Relaxed structures from a DFT study of the aqueous equilibrium [Bi(H2O)8]³⁺ + C10H12N2O8⁴⁻ ⇌ [Bi(C10H12N2O8)(H2O)2]⁻ + 6 H2O; ligand, in any protonation state: ethylenediaminetetraacetate

They can include metastable forms and fragments. Learned potentials proposed many of the starting structures.

A dissolved species (1 Bi, 10 C, 12 H, 2 N and 8 O atoms, charge -1, singlet), relaxed in B3LYP-D4 in a continuum of water:
33
pbc="F F F"
Bi -1.184 1.355 -0.032
O 0.472 3.18 0.16
C 1.703 2.874 0.308
O 2.599 3.666 0.649
C 2.087 1.406 0.087
N 1.107 0.677 -0.741
C 1.23 1.066 -2.161
C -0.03 0.76 -2.972
O -1.135 0.704 -2.321
O 0.067 0.625 -4.199
C 1.242 -0.797 -0.608
C 0.609 -1.318 0.666
N -0.837 -0.987 0.751
C -1.668 -1.883 -0.076
C -3.063 -1.314 -0.355
O -3.203 -0.048 -0.251
O -3.96 -2.104 -0.696
C -1.277 -1.016 2.161
C -0.828 0.215 2.949
O -0.602 1.283 2.273
O -0.746 0.138 4.183
H 3.088 1.349 -0.366
H 2.141 0.938 1.08
H 2.099 0.57 -2.618
H 1.391 2.152 -2.227
H 2.308 -1.072 -0.626
H 0.773 -1.26 -1.485
H 1.106 -0.889 1.544
H 0.74 -2.41 0.719
H -1.183 -2.029 -1.052
H -1.759 -2.87 0.404
H -0.912 -1.93 2.656
H -2.376 -1.03 2.199

A dissolved species (1 Bi, 10 C, 16 H, 2 N and 10 O atoms, charge -1, singlet), relaxed in B3LYP-D4 in a continuum of water:
39
pbc="F F F"
Bi 0.41 0.395 1.112
O -3.163 -1.723 2.895
C -2.306 -1.165 2.183
O -1.419 -0.355 2.615
C -2.275 -1.52 0.692
N -1.633 -0.492 -0.148
C -2.542 0.658 -0.339
C -1.862 2.015 -0.525
O -0.689 2.166 -0.031
O -2.498 2.918 -1.092
C -1.185 -1.067 -1.439
C -0.133 -0.218 -2.132
N 1.094 -0.039 -1.317
C 1.871 1.122 -1.786
C 2.838 1.682 -0.737
O 2.569 1.458 0.491
O 3.802 2.361 -1.138
C 1.935 -1.254 -1.308
C 1.579 -2.299 -0.25
O 0.976 -1.896 0.807
O 1.94 -3.472 -0.438
H -1.697 -2.452 0.61
H -3.299 -1.732 0.343
H -3.162 0.773 0.563
H -3.225 0.473 -1.183
H -2.047 -1.177 -2.118
H -0.802 -2.076 -1.247
H -0.532 0.775 -2.367
H 0.124 -0.695 -3.092
H 1.174 1.937 -2.028
H 2.429 0.879 -2.705
H 1.936 -1.729 -2.302
H 2.973 -0.966 -1.084
O 0.287 2.542 2.859
O 1.998 -0.256 3.285
H -0.289 3.167 2.39
H -0.23 2.271 3.634
H 2.848 0.193 3.148
H 2.203 -1.199 3.18

A dissolved species (1 Bi, 10 C, 14 H, 2 N and 9 O atoms, charge -1, singlet), relaxed in B3LYP-D4 in a continuum of water:
36
pbc="F F F"
Bi 0.772 0.683 1.066
O 1.695 2.246 -2.995
C 1.472 1.578 -1.973
O 1.059 2.072 -0.865
C 1.776 0.079 -2.01
N 1.054 -0.748 -1.017
C 1.86 -1.932 -0.658
C 3.008 -1.619 0.307
O 2.87 -0.607 1.073
O 3.983 -2.392 0.325
C -0.289 -1.152 -1.504
C -1.309 -0.03 -1.416
N -1.501 0.453 -0.026
C -2.146 1.78 -0.011
C -1.962 2.526 1.315
O -0.965 2.193 2.039
O -2.766 3.438 1.585
C -2.274 -0.509 0.791
C -1.448 -1.563 1.526
O -0.211 -1.297 1.763
O -2.012 -2.597 1.908
H 1.6 -0.306 -3.026
H 2.857 0.003 -1.813
H 2.257 -2.423 -1.56
H 1.213 -2.655 -0.142
H -0.22 -1.484 -2.553
H -0.618 -2.018 -0.917
H -1.007 0.823 -2.034
H -2.268 -0.395 -1.818
H -1.683 2.403 -0.79
H -3.22 1.696 -0.243
H -3.034 -1.013 0.174
H -2.807 0.039 1.581
O 1.285 0.589 3.784
H 0.768 1.299 4.198
H 2.21 0.841 3.938

A dissolved species (1 Bi, 10 C, 12 H, 2 N and 8 O atoms, charge -1, singlet), relaxed in B3LYP-D4 in a continuum of water:
33
pbc="F F F"
Bi 1.156 -0.462 1.339
O 0.504 1.755 1.66
C 0.589 2.617 0.709
O 0.313 3.816 0.838
C 1.13 2.134 -0.637
N 1 0.681 -0.894
C 2.114 0.208 -1.741
C 3.439 0.081 -0.984
O 3.371 -0.083 0.28
O 4.493 0.098 -1.646
C -0.309 0.342 -1.51
C -1.448 0.379 -0.509
N -1.248 -0.577 0.609
C -2.104 -0.222 1.76
C -1.624 -0.83 3.082
O -0.384 -1.124 3.166
O -2.451 -0.956 4.002
C -1.502 -1.976 0.192
C -0.3 -2.726 -0.379
O 0.873 -2.309 -0.054
O -0.506 -3.727 -1.076
H 0.655 2.707 -1.447
H 2.198 2.399 -0.629
H 2.244 0.868 -2.613
H 1.869 -0.797 -2.114
H -0.224 -0.652 -1.965
H -0.528 1.051 -2.324
H -1.562 1.383 -0.083
H -2.388 0.143 -1.033
H -2.082 0.869 1.891
H -3.148 -0.517 1.571
H -2.33 -2.013 -0.532
H -1.81 -2.558 1.072

A dissolved species with 12 outer waters (1 Bi, 10 C, 40 H, 2 N and 22 O atoms, charge -1, singlet), relaxed in B3LYP-D4 in a continuum of water:
75
pbc="F F F"
Bi 0.043 0.349 0.07
O -3.298 -2.233 1.527
C -2.586 -1.484 0.831
O -1.933 -0.489 1.292
C -2.423 -1.806 -0.654
N -1.819 -0.705 -1.424
C -2.81 0.357 -1.675
C -2.255 1.773 -1.734
O -1.096 1.994 -1.251
O -2.985 2.667 -2.212
C -1.204 -1.2 -2.679
C -0.14 -0.266 -3.234
N 0.993 -0.055 -2.3
C 1.784 1.126 -2.691
C 2.629 1.669 -1.537
O 2.08 1.661 -0.381
O 3.77 2.111 -1.765
C 1.866 -1.244 -2.216
C 1.413 -2.318 -1.233
O 0.723 -1.94 -0.221
O 1.778 -3.49 -1.432
H -1.763 -2.682 -0.706
H -3.4 -2.104 -1.07
H -3.541 0.374 -0.852
H -3.376 0.156 -2.599
H -1.981 -1.336 -3.45
H -0.782 -2.193 -2.484
H -0.57 0.714 -3.47
H 0.234 -0.69 -4.181
H 1.095 1.933 -2.979
H 2.43 0.903 -3.554
H 2.003 -1.695 -3.211
H 2.858 -0.936 -1.856
O -0.257 2.382 1.77
O 1.408 -0.095 2.394
H -0.5 3.191 1.265
H -1.026 2.147 2.34
H 2.039 0.662 2.416
H 1.972 -0.907 2.403
O -0.583 4.423 -0.082
H -1.445 4.867 -0.234
H -0.664 3.623 -0.65
O 0.43 -3.569 1.964
H -0.278 -3.261 2.582
H 0.399 -2.97 1.181
O -2.255 1.272 3.346
H -1.619 0.841 3.958
H -2.331 0.598 2.632
O 4.518 -1.657 0.255
H 4.756 -0.71 0.355
H 3.929 -1.872 1.006
O 3.194 1.97 2.032
H 2.806 2.033 1.121
H 3.078 2.844 2.434
O 0.529 -5.553 -0.029
H 0.981 -4.867 -0.571
H 0.361 -5.067 0.805
O 5.32 1.063 0.396
H 4.779 1.403 1.138
H 4.896 1.476 -0.387
O -1.524 -2.711 3.707
H -2.239 -2.468 3.08
H -1.149 -1.858 4.024
O -5.559 2.149 -3.075
H -4.64 2.33 -2.77
H -5.978 3.02 -3.124
O 2.836 -2.424 2.424
H 2.009 -2.971 2.358
H 3.247 -2.658 3.269
O -0.292 -0.33 4.494
H 0.191 -0.315 5.334
H 0.389 -0.209 3.782
O -3.171 5.131 -0.943
H -3.194 5.835 -1.609
H -3.103 4.294 -1.46

A dissolved species with 12 outer waters (1 Bi, 10 C, 36 H, 2 N and 20 O atoms, charge -1, singlet), relaxed in B3LYP-D4 in a continuum of water:
69
pbc="F F F"
Bi -0.436 -0.167 1.014
O -0.682 2.21 0.782
C -0.498 2.788 -0.338
O -0.484 4.028 -0.481
C -0.217 1.924 -1.567
N -0.655 0.516 -1.476
C 0.234 -0.347 -2.275
C 1.577 -0.6 -1.595
O 1.608 -0.568 -0.321
O 2.578 -0.843 -2.302
C -2.07 0.343 -1.89
C -3.064 0.803 -0.838
N -2.949 0.052 0.436
C -3.613 0.773 1.538
C -3.128 0.305 2.912
O -1.883 0.04 3.015
O -3.941 0.237 3.854
C -3.489 -1.318 0.323
C -2.494 -2.384 -0.127
O -1.248 -2.146 -0.002
O -2.953 -3.466 -0.546
H -0.651 2.407 -2.456
H 0.876 1.953 -1.69
H 0.402 0.071 -3.28
H -0.24 -1.331 -2.397
H -2.226 -0.716 -2.128
H -2.259 0.909 -2.818
H -2.931 1.869 -0.616
H -4.082 0.686 -1.247
H -3.36 1.841 1.463
H -4.708 0.677 1.474
H -4.367 -1.338 -0.342
H -3.832 -1.652 1.314
O 6.169 0.983 -3.074
H 5.259 1.166 -3.422
H 6.569 1.856 -2.948
O 3.543 1.387 -3.782
H 3.389 2.099 -3.11
H 3.15 0.586 -3.377
O -0.817 -1.673 4.82
H -1.183 -0.956 4.246
H -1.633 -2.033 5.222
O 1.471 0.943 2.685
H 1.826 0.139 3.096
H 2.182 1.25 2.082
O -1.115 -5.468 -0.316
H -1.776 -4.743 -0.465
H -0.828 -5.735 -1.202
O 0.977 -4.457 1.154
H 0.231 -4.797 0.598
H 1.696 -4.288 0.527
O 3.112 1.651 0.435
H 3.948 1.194 0.191
H 2.453 0.99 0.136
O 3.299 3.315 -1.86
H 3.132 2.828 -1.024
H 2.527 3.913 -1.999
O 0.688 -2.08 2.494
H 0.158 -2.189 3.313
H 0.704 -2.956 2.036
O 4.941 -0.126 -0.793
H 5.477 0.28 -1.51
H 4.15 -0.467 -1.263
O -3.563 -1.934 5.581
H -3.692 -1.121 5.038
H -3.752 -1.657 6.49
O 1.173 5.032 -2.379
H 0.828 4.826 -3.261
H 0.488 4.688 -1.751
